Simulation summary

With HSE06, we obtain for RbTlCuBr₆ (P1) a sizes of the largest moments within atomic spheres (Cu) of 0.57 μB.

Calculations on RbBiCl14 (P1) with r2SCAN+rVV10 yield a hole mass (at 19° from [11−1]) of 4.2 m_e, a hole mass (at 21° from [1−1−1]) of 14 m_e and a hole mass (at 12° from [101]) of 16 m_e.

With r2SCAN, we obtain for Nb3Fe8Zn (R3m) an elastic constant (C11) of 285 GPa, an elastic constant (C12) of 99.9 GPa, an elastic constant (C13) of 85.6 GPa, an elastic constant (C33) of 302 GPa, an elastic constant (C44) of 86.9 GPa and an elastic constant (C14) of -19.0 GPa.

Calculations on Sr3Pt3In (C2/m) with r2SCAN yield a states at the Fermi level of 0.36 per eV per atom.